Simulation summary

Crystal, Space group, Functional, m_e* [m0]
YScIn2N4, P4mm, GGA-PBEsol, 0.28